The initial uptake of tetrakis(dimethylamido)molybdenum after the inhibitor (dimethylamino)trimethylsilane (100 Pa; a layer with a one-molecule gap in each cell wherever it stays) on bare Mo(110) versus amorphous Si3N4 with 4.3 NH2 and 4.3 NH per nm² (precursor at 10 Pa) was studied in transition-state theory on r2SCAN+rVV10 (no better than guessing on published processes) (remark: this method missed its lab check on sticking probabilities; first steps on ideal surfaces, not a film's selectivity; one patch of a glass that a learned potential made; the reference surface relaxed to a lower form; the slab has a lower form; this approach missed its lab check on selectivity; uptake on Mo(110) may be too high), where its log10 uptake rate on Mo(110) minus log10 uptake rate on Si₃N₄ at 150 °C equals 5.5, its log10 uptake rate on Mo(110) minus log10 uptake rate on Si₃N₄ at 250 °C equals 5.7 and its log10 uptake rate on Mo(110) minus log10 uptake rate on Si₃N₄ at 350 °C equals 5.9.

an isolated Cu adatom on Ru(0001) whose top layer contains Co at a fraction of 1/4 was studied in r2SCAN+rVV10 (remark: this method missed its lab check on metal adatoms; the added element's arrangement is assumed), where its adatom adsorption energy E_ads (gas-phase atom as zero, negative if bound) equals -3.570 eV.

The reaction HfI4 → HfI3* + I* on OH-terminated amorphous Al₂O₃ (7.2 OH nm⁻²) (1.11 nm² supercell, gas pressure 10 Pa) was studied in transition-state theory on rev-vdW-DF2//r2SCAN+rVV10 (remark: this method missed its lab check on sticking probabilities; includes a surface proton's move; one patch of a glass that a learned potential made; other bonds change too; the product can fall back, so it assumes a further step that takes 1 s; the slab has a lower form), where its log10 of the net rate per site in s⁻¹ at 150 °C, ignoring competing reactions equals -2.0, its log10 of the net rate per site in s⁻¹ at 250 °C, ignoring competing reactions equals -1.7, its log10 of the net rate per site in s⁻¹ at 350 °C, ignoring competing reactions equals -1.7 and its log10 of the net rate per site in s⁻¹ at 450 °C, ignoring competing reactions equals -3.3.

MoCl5 adsorbed on a full inhibitor layer of dichlorodimethylsilane (bound by SiMe2Cl2 + H* → SiC2H6Cl* + HCl; 2.6 per nm²), less one molecule per cell, on amorphous Si3N4 with 4.3 NH2 and 4.3 NH per nm² (1.16 nm² cell) was studied in transition-state theory on optB88-vdW//r2SCAN+rVV10 (remark: not checked against measurements; one patch of a glass that a learned potential made; the slab has a lower form; with estimated vibrations), where its molecular desorption activation energy from the local Arrhenius slope at 400 °C equals 1.30 eV, its log10 of the first-order rate constant for molecular desorption in s⁻¹ at 250 °C equals 6.6, its log10 of the first-order rate constant for molecular desorption in s⁻¹ at 400 °C equals 9.4 and its log10 of the first-order rate constant for molecular desorption in s⁻¹ at 550 °C equals 11.1.

A Cl atom (bonded to Al; accepting an H bond from O) of intact adsorbed AlMe2Cl on 4H-SiC(0001), with one OH on each top Si atom (coverage 1.02 per nm²) was studied in PBEsol ΔSCF on r2SCAN+rVV10 geometries (remark: not checked against measurements; an idealized termination), where its core-level Cl 2p3/2 binding-energy shift (relative to Cl bonded to Al in gaseous AlMe2Cl) equals -2.10 eV.

the first transition state in the aqueous cleavage of the Sb-O bond of Sb(OH)2-OSb(OH)2 (a cluster model of the native oxide of a III-V compound of Sb) by HF2⁻ (3 further explicit waters, etchant at 1 mol/L, associative path; at this point: Sb-F forms and H transfer) was studied in ωB97M-V/SMD//B3LYP-D4, where its Sb-O WBO (bond to leaving group) equals 0.72, its IAO charge on the central Sb atom equals 1.61 e, its leaving O atom charge (IAO) equals -0.99 e and its Wiberg bond index of the forming Sb–F bond equals 0.04.

Within HSE06 ΔSCF on r2SCAN geometries, the O atom (of those within 4 Å) whose 1s level changes most at an O vacancy (charge +2) in amorphous InGaZnO4 of low density (5.53 g/cm³) (remark: not checked against measurements; a learned potential made the glass; some sites include a lasting rearrangement of the glass) is found to have a 1σ scatter in ΔE_B(O 1s) over 32 sites of 0.60 eV.

an isolated neutral F–Br atom pair (lowest-energy electronic state found) was studied in scalar-relativistic r2SCAN, where its HOMO level at 1.6 Å separation equals -7.30 eV.

Within ωB97M-V//ωB97X-D3(BJ), the gas-phase ion-pair formation e⁻ + GeH3(vinyl) → GeH3⁻ + C2H3⁺ + e⁻ (remark: not checked against measurements) is found to have a minimum energy thermochemically required for the reaction at 0 K of 10.45 eV.

CO₂ on CO-precovered Ir(111) (5.8 CO/nm²) (periodic surface cell of 1.03 square nanometres) was studied in rev-vdW-DF2, where its intra-adsorbate O–C bond length equals 1.17 angstrom.

Within r2SCAN + Boltzmann transport with a constant mean free path, fluorite-type PtSn₂ (r2SCAN-relaxed structure) (remark: not checked against measurements) is found to have a relative resistivity change in a transverse magnetic field (orbital effect, averaged over three axes, B times mean free path of 100 T nm) of 0.99 %, a relative resistivity change in a transverse magnetic field (orbital effect, averaged over three axes, B times mean free path of 1000 T nm) of 33 %, an orbital contribution to the longitudinal magnetoresistance at Bλ = 100 T nm, averaged over x, y and z of 0.48 % and an orbital contribution to the longitudinal magnetoresistance at Bλ = 1000 T nm, averaged over x, y and z of 8.2 %.

Within HISS, a Ge dangling bond (backed by two Ge and one O) with added Cl near the interface of SiO2 on Ge(001) (0.6 Å into the Ge from interface 1) (remark: one site in one model; shallow levels aren't counted; a lower structure may be missing) is found to have a charge state stable for all Fermi levels in the Ge band gap of 0.00 e.